DFT results

Compound & System & Method & Remark & Lowest-formation-energy charge state with the Fermi level at the valence band edge of 4H-SiC [e] & Stable charge state for EF at the 4H-SiC conduction band minimum [e] \\
\hline
C_Si near the interface of SiO₂ with the polar (0001) and (000-1) faces of 4H-SiC & depth 1.3 Å in a-SiO₂ from interface 2 with the C face (0001̄) of 4H-SiC, site with 4 O neighbours & DFT-HSE06 & one site in one model; shallow levels aren't counted; includes a wider rearrangement of the stack; involves a charge that breaks a bond of the interface's own & 2 & -2 \\
interstitial C atom close to the interface between Al₂O₃ and 4H-SiC(0001) & 3.1 Å deep in amorphous Al₂O₃, counted from interface 1 (Si face (0001) of 4H-SiC), coordinated by 1 Al and 2 O at charge +2, by 4 Al at charge -4 & DFT-r2SCAN & one site in one model; shallow levels aren't counted; includes a wider rearrangement of the stack; the defect moves or rebonds away from this site; its depth differs with its charge & 2 & -4 \\